{"formula": "aniline adsorbed on GaAs(100)-(2×2), ending in As dimers with one H each", "case": "adsorbed without dissociation, 0.78/nm²", "xc": "ωB97M-V//r²SCAN+rVV10", "remark": "not checked against measurements", "adsorption energy (negative if bound) [eV]": -0.64}
{"formula": "wurtzite GaN", "sg": "P63mc", "case": "interstitial Li, charge +1, C3v symmetry, atom: the defect's Li, with 3 N and 6 Ga as neighbours", "xc": "r²SCAN", "on-site force constant (stiffest axis, with all other atoms held) [eV/Å²]": 8.93, "on-site force constant (middle axis, with all other atoms held) [eV/Å²]": 8.75, "on-site force constant (softest axis, with all other atoms held) [eV/Å²]": 5.72}
{"formula": "aniline adsorbed on AlN(10-10), with one OH on each top Al and one H on each top N", "case": "adsorbed without dissociation, 1.08/nm²", "xc": "HSE06-D3//r²SCAN+rVV10", "remark": "not checked against measurements; the surface is metastable, as it has a lower form", "adsorption energy (negative if bound) [eV]": -0.78}
{"formula": "InGaZnO4 (R3m) with Y on 11.1% of the In sites (1.4×10²¹ cm⁻³)", "case": "crystal with Ga and Zn in separate layers, periodic array of neutral dopants, at the undoped r2SCAN lattice, no spin-orbit coupling", "xc": "TASK on r²SCAN geometries", "remark": "not checked against measurements", "number of free carriers per dopant in the host's bands": 0.00}
{"formula": "MgO", "sg": "Fm-3m", "case": "interstitial Cr, in the growth that favours it most, with chemical potentials relative to the elements of 0 eV for Cr", "xc": "r²SCAN with HSE06 band edges", "remark": "a lower state may be missing; an unsure finite-size correction; not checked against measurements", "formation energy with Fermi level at valence band top (charge +5) [eV]": -0.20, "formation energy with Fermi level at valence band top (charge +4) [eV]": -1.18}
{"formula": "iron at the Σ5 (210)[001] symmetric tilt grain boundary in fcc copper", "case": "A = 0.86 nm² per solute", "xc": "RPBE", "remark": "only its sign in r2SCAN was checked against measurements", "Rice-Wang change in the work of separation per solute atom (negative if embrittling) (solute at its most stable site on either fracture surface) [eV]": -0.14}
{"formula": "amorphous In-Ga-Zn oxide (In:Ga:Zn = 2:1:3)", "case": "O atom (neighbours Zn at 1.94 Å (which has 4 O), Ga at 1.96 Å (5 O), Zn at 2.03 Å (4 O), Zn at 2.06 Å (5 O); 3.04 Å from the defect) at an O vacancy holding one H (charge +1; as H on metal; the missing O was bonded to 1 In and 2 Zn; nearest metals Zn at 1.8 Å, In at 2.0 Å, Zn at 2.6 Å, Zn at 3.4 Å and Zn at 3.4 Å)", "xc": "HSE06 on r²SCAN geometries", "remark": "such values missed their lab check; a learned potential made the glass", "quadrupole coupling C_Q of ¹⁷O [MHz]": -2.79, "field-gradient asymmetry η": 0.51}
{"formula": "polar orthorhombic (Pca21) ZrO2 with Er on 6.25% of the cation sites and compensating vacancies on 1.56% of the O sites", "case": "(111) film at -2% biaxial strain, one quasi-random Zr30Er2O63 cell, uniform polarization reversal with oxygen crossing the cation planes, through Pbcm", "xc": "r²SCAN+rVV10", "remark": "4f levels left out", "volume per cation site (at the transition state) [Å³]": 32.86, "calculated band gap (at the transition state) [eV]": 3.51}
{"formula": "In on P's site near the interface of Al2O3 on In-terminated InP(001)", "case": "4.7 Å into the InP from interface 2, the lower cation-terminated (001) face of InP against Al2O3, at a site bonded to 4 In", "xc": "HISS", "remark": "one site in one model; a metastable level in HSE06; includes a wider rearrangement of the stack; not converged with the cell's size; the same calculation in HSE06 missed its lab check", "transition level above valence band of InP (+3/+1) [eV]": 0.62}
{"formula": "β-Si3N4(0001) with 6.0 NH2 and 6.0 NH per nm²", "case": "band of the scissor of NH2 bonded to Hf (mixed with the scissor of NH2 bonded to Hf and Si; 3 modes per cell) at the reacting site before the step N-H* + N-Hf(NH2)3* → (N)2Hf(NH2)2* + NH3 (earlier: HfCl4 binds at N-H and loses Cl as HCl, then NH3 replaces the grafted group's Cl with NH2, releasing HCl (three times)), 1.5 nm² cell", "xc": "rev-vdW-DF2", "remark": "such values missed their lab check in r2SCAN+rVV10", "harmonic wavenumber (intensity-weighted mean) [cm-1]": 1503}
{"formula": "a Si dangling bond (backed by three O) with added Cl near the interface of SiO2 on Si0.5Ge0.5(001) strained to Si", "case": "3.2 Å into the amorphous SiO2 from interface 2", "xc": "HISS", "remark": "one site in one model; shallow levels aren't counted; a lower structure may be missing", "stable charge across the gap of Si0.5Ge0.5 [e]": 0.00}
{"formula": "nitrogen incorporated in place of oxygen in an amorphous Ga-Zn-O network (Ga-to-Zn ratio of 5 to 1)", "case": "averaged over sites, Fermi level at EC, chemical potentials from ½N2 and ½O2", "xc": "HSE", "remark": "a learned potential made the glass; not checked against measurements, and a related check on crystals missed; a single hole may be bound too weakly", "formation energy (charge 0) [eV]": 4.65}
{"formula": "isolated Fe(ads) at step B (triangular microfacet) of Ti(0001)", "xc": "GGA-PBEsol", "remark": "the same calculation in r2SCAN+rVV10 missed its lab check on barriers; the adatom is metastable, as it's lower once it enters or rearranges the surface; functionals disagree on its spin", "hopping barrier on the upper terrace [eV]": 0.250, "barrier for descending the step by a hop, from its upper edge [eV]": 1.271, "Ehrlich-Schwoebel barrier by a hop (descent saddle less terrace saddle) [eV]": 1.007, "barrier for descending the step by exchange, from its upper edge [eV]": 0.219, "Ehrlich-Schwoebel barrier by exchange (descent saddle less terrace saddle) [eV]": -0.045}
{"formula": "hydroxylated α-cristobalite SiO2(101) (single silanols, 4.9 OH/nm²)", "case": "band of the bend of CH bonded to two C and Hf (the 5th highest in wavenumber of 5 such; 3 modes per cell) at the reacting site after the step O-Hf(C5H5)(NMe2)(OH)* + H2O → O-Hf(C5H5)(OH)2* + HNMe2 (earlier: HfCp(NMe2)3 binds at O-H and loses NMe2 as HNMe2, then H2O replaces the grafted group's NMe2 with OH, releasing HNMe2), 1.6 nm² surface cell", "xc": "r²SCAN+rVV10", "remark": "such values missed their lab check in r2SCAN+rVV10; the product may have lower forms", "harmonic wavenumber of the band's lowest mode [cm-1]": 810, "harmonic wavenumber of the band's highest mode [cm-1]": 825}
{"formula": "amorphous oxide with a metal composition of In:Ga:Zn = 2:1:2", "case": "In atom (bonded to 5 O; 3.96 Å from the defect) at an O vacancy (charge 0; the missing O was bonded to 2 In and 2 Ga; nearest metals In at 1.9 Å, Ga at 2.1 Å, Ga at 2.2 Å, In at 2.4 Å and Zn at 2.9 Å)", "xc": "HSE06 on r²SCAN geometries", "remark": "such values missed their lab check, which had only other elements; a learned potential made the glass; it may ionize in a larger cell", "quadrupole coupling C_Q of ¹¹⁵In [MHz]": 191}
{"formula": "α-aluminum(III) oxide", "sg": "R-3c", "case": "pair made of a Ga-on-Al substitution and an O vacancy, charge -1, spin 1/2, about C1 symmetry, nucleus: O with 3 Al at 1.75 to 1.85 Å, 2.56 Å from the atom with the most spin", "xc": "PBEsol on HSE06 geometries", "isotropic ¹⁷O hyperfine coupling a [MHz]": -93.5, "axial ¹⁷O hyperfine coupling b (A∥ = a + 2b) [MHz]": -11.1, "quadrupole coupling eQVzz/h of ¹⁷O [MHz]": 2.86, "net spin on the atom (in its Voronoi cell) [electrons]": 0.082}